- D011 Al3Ni, 2p3/2 core orbital of aluminum: HSE06 BE relative to E_F 72.72 eV